DFT results

According to r2SCAN meta-GGA, a (101)-oriented surface of tetragonal OsRb2O4 (No. 121) (5.1 Å film) has an ionization energy of 3.82 eV. According to r2SCAN meta-GGA, tetragonal VTiN2 (No. 123) has a density of states within about 0.4 eV of the Fermi level of 0.659 states/eV per atom, a shear modulus (Hill average) of 182.9 GPa, a Young's modulus (Hill average) of 459.4 GPa, a Poisson's ratio (Hill average) of 0.256, a longitudinal speed of sound in a polycrystal of 9.812 km/s and a transverse speed of sound in a polycrystal of 5.620 km/s.